Calculated properties

Task: estimate the r2SCAN+rVV10 result for Ge5As2Te8 (No. 12).
Answer: distance between the nearest arsenic and tellurium atoms 2.79 Å and distance between the nearest germanium and tellurium atoms 2.81 Å

Q: What does r²SCAN give for YPtAl5 (No. 123)?
A: The real part of the dielectric constant at a wavelength of 633 nm is 3.5 and the ε_2 at 633 nm is 20.